First-principles data

crystal, case, method, remark, min. As-Ga bond distance [Å], longest As–Ga bond length [Å], interatomic distance of the As-Si bond (substrate to adsorbate) [Å]
bare GaAs(110), "surface As atom (bonded to 3 Ga, and to Si of the adsorbate; 0.4 Å below the adsorbate-free surface's top heavy atom) beside reacted SiCl4 (split into Cl3Si (on As) and Cl (on Ga)), coverage 0.74 per nm²", r2SCAN+rVV10, other products may be lower, 2.46, 2.57, 2.32